Simulation summary

r2SCAN run on MgY2GeN4 in #121 finished: ΔH_f = -1.06 eV atom⁻¹
PET-OMat-S+D3(BJ) (machine-learned potential) run on In3Ga4As7 in #160 finished: ΔH_f = -0.21 eV atom⁻¹
r2SCAN+D3(BJ)-ATM run on MgSc2GeO6 in #146 (remark: doubtful: it includes the strain energy of another functional's geometry) finished: ΔH_f = -3.10 eV atom⁻¹
HSE06 run on ordered Ga0.75Al0.25P0.5As0.5 in #160 finished: ΔH_f = -0.53 eV atom⁻¹